Computed values

Task: estimate the r²SCAN result for Mn<sub>2</sub>AuGa in P4/mmm, No. 123.
Answer: magnetization M 0.0 μB/atom

Task: estimate the r²SCAN result for Sc<sub>3</sub>MnSi<sub>3</sub> in C2/m, No. 12.
Answer: atomic volume 17 Å3/atom

Q: What does r2SCAN+rVV10 give for Tl2UO2Cl4 in C2/m?
A: The calculated smallest direct gap is 2.15 eV and the calculated band gap with SOC is 1.89 eV.

Task: estimate the r²SCAN result for AgGaSeS in I2<sub>1</sub>2<sub>1</sub>2<sub>1</sub>, No. 24.
Answer: bulk modulus B<sub>0</sub> 61 GPa

Task: estimate the HSE06 result for NiAl2O4 in P4122.
Answer: calculated E<sub>gap</sub> 5.6 eV
In experiments on NiAl2O4 (spinel, Fd-3m), the optical gap is 3.34 eV (ceramic, 298 K, direct-transition plot, UV-Vis absorption).

Task: estimate the r²SCAN result for LaAu<sub>2</sub>ZnGe in I-4m2, No. 119.
Answer: reflectance at 450 nm 53 %, reflectance at 550 nm 60 %, reflectance at 633 nm 61 % and reflectance at 650 nm 61 %

Task: estimate the r2SCAN+rVV10 result for Ba<sub>7</sub>Bi<sub>2</sub>AsO<sub>2</sub> in I4/mmm, No. 139.
Answer: DOS at E<sub>F</sub> 0.38 per eV per atom

Task: estimate the r2SCAN+rVV10 result for FeO(O2)(SO4) in P-1.
Answer: ΔH<sub>f</sub> -1.1 eV atom⁻¹

Task: estimate the r²SCAN result for ordered Ba<sub>0.5</sub>Sr<sub>0.5</sub>Sn in Cmcm, No. 63.
Answer: bulk modulus B<sub>0</sub> 33 GPa

Q: What does r²SCAN give for Hf<sub>2</sub>FeRh in P4/mmm, No. 123?
A: The distance between the nearest hafnium and iron atoms is 2.78 Å and the distance between the nearest hafnium and rhodium atoms is 2.78 Å.

Q: What does r2SCAN+rVV10 shifted to the HSE06 gap give for BaSrAsI in R3m, No. 160?
A: The RI (long-wavelength limit) is 2.37, the high-frequency dielectric constant is 5.62, the refractive index at 589 nm is 2.81, the zero-frequency electronic birefringence Δn(0) is 0.010, the birefringence (λ = 589 nm) is 0.118 and the direct absorption onset at α = 1 μm⁻¹ is 2.05 eV.

Task: estimate the HSE06 result for SrFe<sub>4</sub>Am<sub>3</sub>O<sub>12</sub> in Pm, No. 6.
Answer: largest unsigned sphere-projected magnetic moment among americium sites 5.38 Bohr magnetons and largest unsigned sphere-projected magnetic moment among iron sites 3.96 Bohr magnetons